{"formula": "Me3Al adsorbed on Ge(100)-(2×1) terminated by one Cl on each dimer atom", "case": "non-dissociative adsorption, θ = 0.78 nm⁻²", "xc": "ωB97M-V//r2SCAN+rVV10", "remark": "not checked against measurements; counts from the monomer, though the vapour can be largely dimers; at best metastable, as a reacted form is lower in r2SCAN+rVV10", "adsorbate binding energy Eb (more negative = stronger binding) [eV]": -0.41}
{"formula": "Pca2₁ HfO₂ with La on 6.25% and Nb on 6.25% of the cation sites", "case": "unstressed, one Hf₂₈La₂Nb₂O₆₄ special quasi-random structure, single-domain, long axis labelled 1, positive 3 along the polarization relative to the fluorite parent phase", "xc": "r2SCAN+rVV10", "remark": "not checked against measurements", "elastic constant C11 [GPa]": 365, "elastic constant C22 [GPa]": 397, "elastic constant C33 [GPa]": 376, "elastic constant C23 [GPa]": 133, "elastic constant C13 [GPa]": 110, "elastic constant C12 [GPa]": 146}
{"formula": "hydroxylated bixbyite In₂O₃(111) (3.4 bridging OH nm⁻²)", "case": "reaction O-H* + ZnMe2 → O-ZnMe* + CH4 (first ligand exchange), lateral cell area of 1.78 nm²", "xc": "transition-state theory on RPBE//r2SCAN+rVV10", "remark": "r2SCAN+rVV10 missed its lab check on barriers", "common logarithm of the barrier-crossing frequency per free site, in s⁻¹, from the gas at 1 Torr and 100 °C": -10.1, "common logarithm of the barrier-crossing frequency per free site, in s⁻¹, from the gas at 1 Torr and 200 °C": -7.6, "common logarithm of the barrier-crossing frequency per free site, in s⁻¹, from the gas at 1 Torr and 300 °C": -5.9, "common logarithm of the barrier-crossing frequency per free site, in s⁻¹, from the gas at 1 Torr and 400 °C": -4.7}
{"formula": "C54 TiSi₂ (131) twin boundary with S substituting for Si", "case": "1.37 solute atoms per nm², with a the shortest axis and c the longest", "xc": "DFT (r2SCAN)", "remark": "not checked against measurements", "ΔE_seg, most stable site, referenced to the like site in bulk TiSi₂ (negative for binding) [eV]": -0.26}
{"formula": "Al(CH₃)₃F* → Al(CH₃)₃* + F* on the Al-terminated RuAl(100) surface", "xc": "RPBE//rev-vdW-DF2", "remark": "this method puts whole depositions too far uphill", "reaction energy with each species adsorbed separately [eV]": -0.05}
{"formula": "the aqueous cleavage of the Sn-O bond of Sn(CH3)(OH)2-OSn(OH)2CH3 (a cluster model of a tin-oxo resist) by HF2⁻", "case": "3 further explicit waters, etchant at 1 mol/L, a path on which the metal first binds the new group", "xc": "ωB97M-V/C-PCM//B3LYP-D4", "remark": "this method missed its lab check; the change with temperature is unreliable; the metal has fewer neighbors than in many solids, so may react far more easily than its film; the metal may hold too few waters; ωB97M-V's barriers on metals are below measured ones; forms with a further bridge, which can be much lower, were left out", "lg(k/s⁻¹) per bond from Eyring theory at 80 °C and c(etchant) = 1 mol/L": 7.6}
{"formula": "the gas-phase dissociative electron attachment e⁻ + SbO → Sb⁻ + O", "xc": "PBE0-D3(BJ)//ωB97X-D3(BJ)", "remark": "not checked against measurements", "minimum energy thermochemically required for the reaction at 0 K [eV]": 2.96}
{"formula": "gas-phase DEA channel ScH₂(OH) + e⁻ → ScH₂ + OH⁻", "xc": "ωB97M-V//ωB97X-D3(BJ)", "remark": "not checked against measurements", "minimum energy thermochemically required for the reaction at 0 K [eV]": 3.85}